First-principles data

PBEsol gives Ho-doped polar orthorhombic HfO2 (Pca2₁) with Ho on 6.25% of cation sites and charge-compensating vacancies on 1.56% of O sites (stress-free boundary conditions, one quasirandom Hf30Ho2O63 simulation cell, whole-cell polarization switching that swaps polar and spacer layers) (remark: not checked against measurements; another path to the same state is lower) a ferroelectric switching barrier of 93.1 meV per formula unit.
harmonic transition-state theory on optB88-vdW//rev-vdW-DF2 predicts that the surface reaction cyclo[CH2CH2CH2CH2CH]* -> cyclo[CH2CH2CH2CHCH]* + H* on the (110) face of tetragonal MoSi2, Mo/Si-terminated (remark: the same calculation in rev-vdW-DF2 missed its lab check on barriers; only an estimate, as no saddle converged) has a log10 of the forward rate constant in s⁻¹ at 200 °C of 7.3, a log10 of the forward rate constant in s⁻¹ at 300 °C of 8.3, a log10 of the forward rate constant in s⁻¹ at 400 °C of 9.0 and a log10 of the backward rate constant in site⁻¹ s⁻¹ at 300 °C and unit coverages of 7.9.
r²SCAN predicts that an O atom (bonded to 2 In and 1 Ga; 3.12 Å from the defect) at an O vacancy holding one H (charge +1; as H on metal; the missing O was bonded to 3 In and 1 Ga; nearest metals In at 2.5 Å, In at 2.5 Å, In at 2.7 Å, Ga at 2.7 Å and In at 3.0 Å) in In-Ga-O in the amorphous phase (In:Ga at. ratio 1:1) (remark: not checked against measurements; a learned potential made the glass; includes a lasting rearrangement of the glass; without the cell's charged background, about 0.2 eV higher per unit of positive charge; with the core hole its sign may differ) has a ΔEB(O 1s, initial state) with respect to the pristine-film O average of -0.20 eV and an O 1s binding energy shift in the initial-state approximation, relative to the same atom without the defect of 0.06 eV.
HSE06 gives the C–C complex (C_O–C_O) in ferroelectric orthorhombic hafnium dioxide (charge -1, spin 1/2, on the O site with 4 Hf at a mean 2.18 Å and the O site with 4 Hf at a mean 2.18 Å, about C1 symmetry, nucleus: Hf with 6 O at 2.03 to 2.86 Å and 2 C at 2.16 to 2.19 Å, 2.19 Å from the atom with the most spin) (remark: hardly checked against measurements for such a metal; the electron may be partly the host's own; the orbital term is left out, and may be large; the isotropic part lacks core polarization) an A_iso(¹⁷⁷Hf) of -13.2 MHz and a ¹⁷⁷Hf anisotropic hyperfine parameter b (A∥ = a + 2b) of -0.71 MHz.
B3LYP-D4/C-PCM with no outer waters gives [Zr(C5HF6O2)(OH)3(H2O)] in water (distorted octahedral, singlet, ligand bound by 2 carbonyl O; ligand, in any protonation state: hexafluoroacetylacetonate) a distance from the most positive H to its bonded O atom of 0.971 Å, a zero-point vibrational energy (ZPVE) of 327.7 kJ mol⁻¹ and a coordination number of Zr of 6.
CCSD(T)//ωB97X-D3(BJ) predicts that the gas-phase ion-pair formation e⁻ + SiH3(NMe2) → SiH3⁻ + NMe2⁺ (rearranged) + e⁻ (remark: not checked against measurements) has a thermochemical threshold at 0 K of 8.19 eV.
HISS gives interstitial O near the interface of SiO2 on the polar faces of 4H-SiC (4.6 Å into the 4H-SiC from interface 1, the Si face, (0001), of 4H-SiC against SiO2, bonded to 1 C + 1 Si at charge 0, bonded to 3 Si at charge -2) (remark: one site in one model; the same calculation in HSE06 missed its lab check) an E(0/-2) − EV in terms of the 4H-SiC valence band edge of 3.32 eV.
RPBE predicts that P diffusion in bulk hcp Ru (remark: the same calculation in r2SCAN missed its lab check) has a substitutional phosphorus energy relative to the most stable phosphorus state there of 0.00 eV, an energy of the P_Ru–V_Ru pair relative to the most stable P state there of 2.17 eV and an E(P interstitial or interstitialcy) − E(most stable P state there) of 2.77 eV.